Crystal; Space group; System; Method; Remark; Result
Ca4PNSe; Cmcm; -; HSE06 with spin–orbit coupling; -; intrinsic carrier concentration at 900 K 1.3e+15 cm^-3
CsAsF4; P21; -; DFT (r2SCAN); signs depend on the cell's orientation; "r61 Pockels coefficient -0.27 pm/V; r52 Pockels coefficient -0.13 pm/V"
Ac2(CN2)S2; C2/m; at 600 K; DFT (r2SCAN); -; "50% quantile of the κ_L-weighted phonon frequency distribution 46 cm^-1; 90% quantile of the κ_L-weighted phonon frequency distribution 98 cm^-1"
tellurium(VI) oxide; Pnna; p-type conduction; r2SCAN with spin–orbit coupling; -; "thermoelectric power (TEP) at room temperature with doping of 1e+18 per cubic centimetre 658 uV/K; thermoelectric power (TEP) at room temperature with doping of 1e+19 per cubic centimetre 460 uV/K; thermoelectric power (TEP) at room temperature with doping of 1e+20 per cubic centimetre 266 uV/K; thermoelectric power (TEP) at room temperature with doping of 1e+21 per cubic centimetre 108 uV/K"
HfP2S6; Fdd2; -; r2SCAN and r2SCAN+rVV10; -; "highest linear electro-optical (Pockels) coefficient 4.35 pm/V; maximum electro-optic figure of merit n³r 48.5 pm/V; maximum electro-optic figure of merit n³r/ε (ε along the field) 5.94 pm/V"
YInSe2; R3m; -; r2SCAN+rVV10 and r2SCAN; -; "electron Fröhlich coupling constant 1.64; electron polaron stabilization energy 32 meV; polaron effective mass m*_p (electron) 0.65 m_0; Fröhlich electron-phonon coupling parameter for holes 1.17; polaron binding energy E_p (holes) 23 meV; polaronic hole mass 0.31 m_0"
LaAlTe2; Pm; -; HSE06 with spin–orbit coupling; -; "thermopower S at room temperature (undoped, direction of third-highest electrical conductivity) 284 uV/K; thermopower S at 600 K (undoped, direction of third-highest electrical conductivity) 91 uV/K; thermopower S at 900 K (undoped, direction of third-highest electrical conductivity) 18 uV/K"
Y3Cu4Ge4; Immm; -; DFT (r2SCAN); -; electron-phonon resistivity at 300 K 21 μΩ-cm
PrRh3C; Pm-3m; -; DFT (r2SCAN); -; "plasma frequency 2.7 eV; root-mean-square Fermi velocity 0.54 ×10⁶ m/s; Allen–Dynes logarithmically averaged phonon energy 15 meV; α²F(ω)/ω-weighted RMS phonon energy 24 meV; product λ⟨ω²⟩ of electron-phonon coupling strength and mean-square phonon energy 140 meV²; phonon energy ħω where cumulative λ(ω) reaches λ/2 15 meV"
TlFeO3; Pnma; -; r2SCAN+U and HSE06; -; "wavenumber ν̃ of the most intense IR line 292 cm^-1; highest infrared intensity among the vibrational modes 942 km/mol; total IR intensity 5203 km/mol; largest ω_LO among the polar modes 618 cm^-1"
ordered Ga0.875Al0.125P; F-43m; Ga 2p3/2 photoelectron line; hybrid DFT (HSE06); -; core-level binding energy referenced to the VBM 1113.41 eV
MgHg2S3; Imm2; -; r2SCAN and r2SCAN+rVV10; -; "refractive index for light polarized along the a axis 2.609; refractive index for polarisation parallel to the b-axis 2.535; n (E ∥ c) 2.520"